DFT results

* SnGeO4 (Cmmm): derived from AMSET without the carriers' screening of phonons (r²SCAN's bands fitted to HSE06's, with spin-orbit coupling), and from the phonons' Boltzmann equation (r²SCAN) dimensionless figure of merit at 900 K, optimised over electron concentration, with the phonon thermal conductivity scaled from 300 K 0.0226